[PBEsol] Ba4As2BrI in R-3m (remark: doubtful): total (electronic + ionic) dielectric constant = 14.6
[r2SCAN+D3(BJ)] B₂PAs in P-4m2, No. 115, under an applied pressure of 8 GPa: volume = 11.9 Å^3/atom
[BEEF-vdW] Sr₆AlFeO₂ in Fm-3m, No. 225 (remark: doubtful): volume = 28.0 Å^3/atom
[PET-OMAD-S (machine-learned potential)] powellite (CaMoO₄): Hill-averaged shear modulus GH = 35.17 GPa, E_VRH = 92.19 GPa, elastic constant C11 = 140.9 GPa, elastic constant C12 = 66.17 GPa, elastic constant C13 = 49.28 GPa, elastic constant C33 = 124.1 GPa [experiment: shear modulus 39.84 GPa (293 K, Hill average from single-crystal elastic constants), Young's modulus 103 GPa, C11 145 GPa (tetragonal, single crystal, 298 K), C12 66.4 GPa (single crystal), C13 44.8 GPa (single crystal, 293 K), C33 126.5 GPa (tetragonal, single crystal, 298 K)]
[LDA] Sc3AlC in P63/mmc: ΔHf = -0.54 eV atom⁻¹
[r2SCAN] HfNb₃Mo₂N₆ in P3m1, No. 156: ΔHf = -1.00 eV atom⁻¹
[HISS] SnSi₃GeO₉ in C2, No. 5 (remark: doubtful): orientationally averaged effective hole mass (harmonic average) = 3.398 m_0
[PBEsol] Ag2CuSnS4 in I-4: ρ(300 K) = 47.4 μΩ-cm